Calculated properties

| Compound | Space group | Theory | Result |
|---|---|---|---|
| brannerite-type manganese metavanadate | C2/m | r²SCAN+U | Mn 3d electron count per atom (filled states) 5.1; band center ε_3d − E$_{VBM}$ of occupied Mn states -2.89 eV; V 3d electron count per atom (filled states) 2.9; band center ε_3d − E$_{VBM}$ of occupied V states -4.76 eV; O 2p electron count per atom (filled states) 4.8; band center ε_2p − E$_{VBM}$ of occupied O states -3.92 eV |
| YTa$_2$Al$_4$ | I4/mmm | r²SCAN | Y 4d electron count per atom (filled states) 2.2; band center ε_4d − E$_F$ of occupied Y states -2.03 eV; Ta 5d electron count per atom (filled states) 4.2; band center ε_5d − E$_F$ of occupied Ta states -1.88 eV; Al 3p electron count per atom (filled states) 2.2; band center ε_3p − E$_F$ of occupied Al states -2.91 eV |
| BaHo2PdO5 | P4/mbm | r²SCAN | O 2p electron count per atom (filled states) 5.0; band center ε_2p − E$_{VBM}$ of occupied O states -2.62 eV |
| CaEu2Ag3Pb3 | P-6m2 | r²SCAN | Pb 6s electron count per atom (filled states) 1.6; band center ε_6s − E$_F$ of occupied Pb states -8.74 eV; Pb 6p electron count per atom (filled states) 3.2; band center ε_6p − E$_F$ of occupied Pb states -1.86 eV |
| PrPdPb | P$\bar{6}$2m | r²SCAN | Pb 6p electron count per atom (filled states) 2.7; band center ε_6p − E$_F$ of occupied Pb states -2.47 eV |
| Pt5AgAs | P4/mmm | r²SCAN | Pt 5d electron count per atom (filled states) 9.0; band center ε_5d − E$_F$ of occupied Pt states -2.99 eV; Ag 4d electron count per atom (filled states) 9.8; band center ε_4d − E$_F$ of occupied Ag states -4.16 eV; As 4s electron count per atom (filled states) 1.6; band center ε_4s − E$_F$ of occupied As states -12.66 eV |
| C$_{26}$H$_{42}$Si$_2$ | P$\bar{1}$ | r²SCAN+rVV10 | Si 3p electron count per atom (filled states) 2.0; band center ε_3p − E$_{VBM}$ of occupied Si states -4.28 eV; C 2p electron count per atom (filled states) 3.3; band center ε_2p − E$_{VBM}$ of occupied C states -4.23 eV; H 1s electron count per atom (filled states) 0.7; band center ε_1s − E$_{VBM}$ of occupied H states -4.72 eV |
| Sc$_2$O$_2$Te | P6$_3$/mmc | r²SCAN | Te 5p electron count per atom (filled states) 4.6; band center ε_5p − E$_F$ of occupied Te states -3.41 eV |
| La$_2$Rh$_3$PtGa$_4$ | P$\bar{4}$m2 | r²SCAN | La 5d electron count per atom (filled states) 2.0; band center ε_5d − E$_F$ of occupied La states -2.80 eV; La 4f electron count per atom (filled states) 0.2; band center ε_4f − E$_F$ of occupied La states -1.94 eV; Rh 4d electron count per atom (filled states) 8.4; band center ε_4d − E$_F$ of occupied Rh states -2.52 eV |
| Tl$_5$In$_2$GaSe$_8$ | P$\bar{4}$2m | r²SCAN+rVV10 | Ga 4s electron count per atom (filled states) 1.0; band center ε_4s − E$_{VBM}$ of occupied Ga states -7.03 eV; Ga 4p electron count per atom (filled states) 1.7; Se 4p electron count per atom (filled states) 4.5; band center ε_4p − E$_{VBM}$ of occupied Se states -2.44 eV |
| La2Pd4GeAs3 | P-4m2 | r²SCAN | La 5d electron count per atom (filled states) 2.1; band center ε_5d − E$_F$ of occupied La states -2.67 eV; La 4f electron count per atom (filled states) 0.2; band center ε_4f − E$_F$ of occupied La states -1.89 eV; Pd 4d electron count per atom (filled states) 9.2; band center ε_4d − E$_F$ of occupied Pd states -3.53 eV |
| CaSbO$_2$Br | P2$_1$/m | r²SCAN | Br 4p electron count per atom (filled states) 5.7; band center ε_4p − E$_{VBM}$ of occupied Br states -2.12 eV |
| CaSiB | P$\bar{6}$m2 | r²SCAN | Si 3p electron count per atom (filled states) 3.0; band center ε_3p − E$_F$ of occupied Si states -4.00 eV; B 2p electron count per atom (filled states) 3.1; band center ε_2p − E$_F$ of occupied B states -3.75 eV |
| C10H12N4O5 | P-1 | r²SCAN+rVV10 | C 2p electron count per atom (filled states) 2.5; band center ε_2p − E$_{VBM}$ of occupied C states -5.04 eV; H 1s electron count per atom (filled states) 0.6; band center ε_1s − E$_{VBM}$ of occupied H states -6.68 eV; O 2p electron count per atom (filled states) 4.8; band center ε_2p − E$_{VBM}$ of occupied O states -2.65 eV |
| Rb$_2$Pm$_2$NpS$_6$ | C2/m | r²SCAN+rVV10 | Rb 4p electron count per atom (filled states) 6.0; band center ε_4p − E$_{VBM}$ of occupied Rb states -10.36 eV; Pm 5d electron count per atom (filled states) 1.8; Np 6d electron count per atom (filled states) 2.3; Np 5f electron count per atom (filled states) 3.9; band center ε_5f − E$_{VBM}$ of occupied Np states -0.56 eV |
| V6Mo5Ru | Immm | r²SCAN | V 3d electron count per atom (filled states) 3.9; band center ε_3d − E$_F$ of occupied V states -1.85 eV; Mo 4d electron count per atom (filled states) 5.4; band center ε_4d − E$_F$ of occupied Mo states -2.30 eV; Ru 4d electron count per atom (filled states) 7.3; band center ε_4d − E$_F$ of occupied Ru states -3.02 eV |
| La2Au3Sb | Fmmm | r²SCAN | La 5d electron count per atom (filled states) 2.1; band center ε_5d − E$_F$ of occupied La states -2.76 eV; La 4f electron count per atom (filled states) 0.2; band center ε_4f − E$_F$ of occupied La states -2.06 eV; Au 5d electron count per atom (filled states) 9.6; band center ε_5d − E$_F$ of occupied Au states -4.74 eV |
| SrNi(CN)$_4$·5H$_2$O | C2/m | r²SCAN+rVV10 | Ni 3d electron count per atom (filled states) 8.6; band center ε_3d − E$_{VBM}$ of occupied Ni states -1.76 eV; C 2p electron count per atom (filled states) 2.5; band center ε_2p − E$_{VBM}$ of occupied C states -3.98 eV; O 2p electron count per atom (filled states) 5.0; band center ε_2p − E$_{VBM}$ of occupied O states -4.65 eV |
| SrPd$_6$Al$_4$ | P$\bar{6}$m2 | r²SCAN | Pd 4d electron count per atom (filled states) 9.4; band center ε_4d − E$_F$ of occupied Pd states -3.53 eV; Al 3p electron count per atom (filled states) 2.1; band center ε_3p − E$_F$ of occupied Al states -3.48 eV |
| Nb5WMn4 | P4/mmm | r²SCAN | Nb 4d electron count per atom (filled states) 4.3; band center ε_4d − E$_F$ of occupied Nb states -2.62 eV; W 5d electron count per atom (filled states) 5.0; band center ε_5d − E$_F$ of occupied W states -2.31 eV; Mn 3d electron count per atom (filled states) 5.9; band center ε_3d − E$_F$ of occupied Mn states -1.79 eV |
| Rb$_3$Cu$_2$Cl$_7$ | Ccce | r²SCAN+U+rVV10 | Rb 4p electron count per atom (filled states) 6.0; band center ε_4p − E$_{VBM}$ of occupied Rb states -9.04 eV; Cu 3d electron count per atom (filled states) 9.4; band center ε_3d − E$_{VBM}$ of occupied Cu states -3.42 eV; Cl 3p electron count per atom (filled states) 5.6; band center ε_3p − E$_{VBM}$ of occupied Cl states -1.84 eV |
| La$_3$Au$_5$Zn$_6$ | Immm | r²SCAN | La 5d electron count per atom (filled states) 2.6; band center ε_5d − E$_F$ of occupied La states -2.52 eV; La 4f electron count per atom (filled states) 0.2; band center ε_4f − E$_F$ of occupied La states -1.89 eV; Au 5d electron count per atom (filled states) 9.7; band center ε_5d − E$_F$ of occupied Au states -4.92 eV |
| Fr$_2$ICl | R$\bar{3}$m | r²SCAN+rVV10 | I 5p electron count per atom (filled states) 5.7; band center ε_5p − E$_{VBM}$ of occupied I states -0.22 eV; Cl 3p electron count per atom (filled states) 5.8; band center ε_3p − E$_{VBM}$ of occupied Cl states -1.15 eV |
| Mg$_3$Ta$_2$O$_8$ | C2/c | r²SCAN | Ta 5d electron count per atom (filled states) 2.3; band center ε_5d − E$_{VBM}$ of occupied Ta states -3.43 eV; O 2p electron count per atom (filled states) 5.1; band center ε_2p − E$_{VBM}$ of occupied O states -2.01 eV |
| LaCu$_2$GeSi | I4mm | r²SCAN | Ge 4s electron count per atom (filled states) 1.4; band center ε_4s − E$_F$ of occupied Ge states -8.92 eV; Ge 4p electron count per atom (filled states) 3.2; band center ε_4p − E$_F$ of occupied Ge states -3.10 eV; Si 3p electron count per atom (filled states) 3.1; band center ε_3p − E$_F$ of occupied Si states -3.23 eV |
| Sc$_3$AgS | Pnma | r²SCAN | Sc 3d electron count per atom (filled states) 1.9; band center ε_3d − E$_F$ of occupied Sc states -1.81 eV; Ag 4d electron count per atom (filled states) 9.7; band center ε_4d − E$_F$ of occupied Ag states -5.31 eV; S 3p electron count per atom (filled states) 4.7; band center ε_3p − E$_F$ of occupied S states -5.41 eV |
| RuSbP | P2$_1$/c | r²SCAN | P 3p electron count per atom (filled states) 3.4; band center ε_3p − E$_F$ of occupied P states -3.67 eV |
| SrCa$_2$Ga | Pnma | r²SCAN | Ga 4s electron count per atom (filled states) 1.7; band center ε_4s − E$_F$ of occupied Ga states -5.73 eV; Ga 4p electron count per atom (filled states) 3.7; band center ε_4p − E$_F$ of occupied Ga states -1.09 eV |
| VRh$_2$Pt | Ama2 | r²SCAN | V 3d electron count per atom (filled states) 3.8; band center ε_3d − E$_F$ of occupied V states -2.48 eV; Rh 4d electron count per atom (filled states) 8.2; band center ε_4d − E$_F$ of occupied Rh states -3.24 eV; Pt 5d electron count per atom (filled states) 8.8; band center ε_5d − E$_F$ of occupied Pt states -4.39 eV |
| PdAuO2 | P63/mmc | r²SCAN | Pd 4d electron count per atom (filled states) 8.2; band center ε_4d − E$_F$ of occupied Pd states -3.76 eV; Au 5d electron count per atom (filled states) 9.4; band center ε_5d − E$_F$ of occupied Au states -3.47 eV; O 2p electron count per atom (filled states) 4.9; band center ε_2p − E$_F$ of occupied O states -5.39 eV |
| orthorhombic UGd2Se5 | Pnma, No. 62 | r²SCAN | Gd 5d electron count per atom (filled states) 1.8; Gd 4f electron count per atom (filled states) 7.1; band center ε_4f − E$_{VBM}$ of occupied Gd states -5.90 eV; U 6d electron count per atom (filled states) 2.4; U 5f electron count per atom (filled states) 2.9; band center ε_5f − E$_{VBM}$ of occupied U states -0.93 eV |
| Pd4SnSb | C2/m | r²SCAN | Pd 4d electron count per atom (filled states) 9.4; band center ε_4d − E$_F$ of occupied Pd states -3.03 eV; Sn 5s electron count per atom (filled states) 1.4; band center ε_5s − E$_F$ of occupied Sn states -7.77 eV; Sn 5p electron count per atom (filled states) 2.5; band center ε_5p − E$_F$ of occupied Sn states -3.73 eV |